{"compound": "(1 1 0)-oriented tetragonal NiFe4 surface", "space_group": "#87", "system": "13.3 Å thick", "method": "EAM (force field)", "surface energy per unit area [J/m2]": 1.78}
{"compound": "Ge2NBr", "system": "sheet", "method": "SCAN", "remark": "doubtful: it includes the strain energy of another functional's geometry", "E_f [eV atom⁻¹]": -0.07}
{"compound": "Ti2Mo2CN", "space_group": "I-4m2", "system": "P substituting for N, 1 in 5", "method": "DFT-PBEsol", "density of states within about 0.4 eV of the Fermi energy [states/eV per atom]": 0.682}
{"compound": "orthorhombic TiSi (titanium monosilicide)", "space_group": "#65", "system": "(0 1 0)-oriented surface, 8.4 Å thick", "method": "DFT-PBE", "mean nearest-neighbour (NN) spacing [Å]": 2.635, "film thickness t from the outermost nuclear positions [Å]": 6.303, "minimum interatomic distance [Å]": 2.634}
{"compound": "(1 1 0)-oriented B1 lead(II) telluride surface", "system": "6.9 Å thick", "method": "vdW-DF2", "calculated bandgap [eV]": 0.00, "experiment": "bulk PbTe (Fm-3m): band gap 0.31 eV (direct)"}
{"compound": "Cs2NaGaCl6", "space_group": "R-3m", "method": "MACE-MPA-0 (machine-learned potential)", "mean atomic volume [Å³ per atom]": 30.0}
{"compound": "rock-salt TiN", "space_group": "Fm-3m", "system": "(001) surface, 4.2 Å film", "method": "DFT-PBEsol", "mean nearest-neighbour (NN) spacing [Å]": 2.043, "film thickness t from the outermost nuclear positions [Å]": 2.181, "minimum interatomic distance [Å]": 2.043}
{"compound": "tetragonal GeHf5N8", "space_group": "#82", "system": "neutral hafnium vacancy defect (site 1 of 2), calculated in a cell of 28 atoms", "method": "DFT-PBE", "average displacement of first-nearest-neighbor atoms away from the defect site [Å]": 0.429, "maximum atomic displacement in the host lattice [Å]": 0.845}